1. WMoIrAg, (001) film, about 10 Å thick (on the ordered crystal's own axes): PBEsol+DMFT theoretical E_gap 0.00 eV
2. RhZn (space group Pm-3m), (1 1 0)-oriented surface, 6.3 Å film: DFT-HSE06 electron work function 4.83 eV
3. NbTi2SiC4 (space group P3m1): DFT-r2SCAN a 3.273 Å, c lattice constant 10.90 Å, crystallographic density D_x 4.346 g/cc, ⟨d_NN⟩ 1.990 Å, shortest interatomic distance 1.953 Å
4. TiNb2As (space group P1), neutral V_{Ti}, 32-atom cell: DFT-HSE06 DOS near E_F (about ±0.4 eV) 0.578 states/eV per atom
5. BaCaCdPAs (space group Cmc21): DFT-r2SCAN electron effective mass m* 0.36 m_0
6. TaCoAl2 (space group P4/mmm), (1 1 0)-oriented surface, 6.0 Å film: DFT-HSE06 (remark: doubtful) spin polarization near E_F -20.24 %
7. YScIrNi (space group F-43m): DFT-r2SCAN DOS near E_F (about ±0.4 eV) 0.537 states/eV per atom
8. BaSnRhGe2 (space group Fmm2): DFT-r2SCAN Debye temperature Θ_D from the average sound velocity 268.3 K
9. InSb, Rh_{In}, 1 in 16: PBEsol+U+SOC theoretical HOMO-LUMO energy gap ΔE_HL 0.000 eV
10. Rh: vdW-DF-C09 DOS near E_F (about ±0.4 eV) 1.423 states/eV per atom
11. BaRh2Zn (space group R-3m), (10-10)-oriented surface, 7.7 Å film: MACE-MPA-0 (machine-learned potential) γ_surf 1.04 J/m2
12. Mg4CuZn (space group I422), (1 0 0)-oriented surface, 9.8 Å film: mBEEF (remark: doubtful: it includes the strain energy of another functional's geometry) γ_surf 1.03 J/m2
13. kyanite (Al2SiO5) (space group P-1), Cd substituting for Al (site 2 of 4), 1 in 8: PBE0 theoretical maximum gap around the Fermi energy 5.284 eV, theoretical HOMO-LUMO energy gap ΔE_HL 1.803 eV, net spin magnetization integrated over the cell 1 μ_B, highest spin magnetic moment among all atomic sites 0.480 μ_B [experiment: undoped Al2SiO5 (kyanite, P-1): band gap 9.4 eV (300 K, normal-incidence specular reflectance)]
14. HfNbAg2Ge4 (space group Imma): r2SCAN-L DOS near E_F (about ±0.4 eV) 0.254 states/eV per atom
15. Ag2Cu7 (space group C2/m), (1 0 0)-oriented surface, 20.8 Å film: DFT-r2SCAN ⟨d_NN⟩ 2.521 Å, separation of the film's two opposite outermost atomic planes 18.95 Å, shortest interatomic distance 2.444 Å
16. Cr3Si4 (space group I4/mmm), (1 1 0)-oriented surface, 8.5 Å film: DFT-PBEsol electron work function 4.55 eV